Calculated properties

According to r2SCAN+rVV10, the reaction NH3(g) → NH2* + H* (dissociative adsorption; NH2 goes to the Ga atom and H to the N atom) at two bonded surface atoms (bare Ga and bare N) on clean GaN(10-10), strained by −1.5% in its plane (1.28 nm² cell) (remark: a state may be no true minimum) has a length of the newly formed N-Ga bond in the product of 1.86 Å and a length of the newly formed H-N bond in the product of 1.02 Å.